DFT-r2SCAN gives PtPdLa2Si4 (space group Amm2) an avg. Bader charge (La) of 1.54 e, an avg. Bader charge (Pd) of -1.18 e, an avg. Bader charge (Pt) of -1.88 e and an avg. Bader charge (Si) of -0.01 e. r²SCAN shifted to the HSE06 gap gives Eu2H3I (space group P-3m1) a calculated absorption edge offset above Eg of 0.39 eV, a direct-transition absorption onset at α = 10 × 10⁴ cm⁻¹ of 2.22 eV, an absorption coefficient at 589 nm from direct transitions of 6.9 per μm and an ideal solar conversion efficiency of a 0.5 micron thick PV cell without phonon-assisted absorption of 20.0 %. r²SCAN+rVV10 gives Pa2SeBr8 (space group C2/m) a calculated electronic band gap of 1.35 eV. DFT-r2SCAN gives magnesium germanium nitride (space group I-42d) a mh (∥ ab) of 1.4 m0 and a c-axis hole effective mass of 0.86 m0.